Calculated properties

formula & case & functional & remark & energy of the parent bulk crystal relative to the bulk monoclinic (P21/c) phase [meV per cation] \\
\hline
a free-standing (112) film of 3 cation layers cut from tetragonal (P42/nmc) HfO2 & indexed on a 3.6 × 3.6 × 5.2 Å cell, bare, held to its symmetry & LDA on r2SCAN+rVV10 geometries & not checked against measurements & 114.6 \\